First-principles data

* Sr2ZnGe2O7 melilite, metal: Ag, role: anode: r²SCAN capacity for Ag down to 0.05 V 0 mAh/g